Calculated properties

Ho₃P₂Se(101̄2) slab (space group P3̄m1); r²SCAN; adsorption energy of whole NH3 in r2SCAN -1.06 eV
CaZnIn (space group Pnma); r2SCAN+rVV10; energy of formation -0.47 eV/atom
Pr₂NiRu (space group P2₁/m); r²SCAN; energy of formation -0.19 eV/atom
Cu₂CdSiTe₂Se₂ (space group C2); r²SCAN; energy of formation -0.34 eV/atom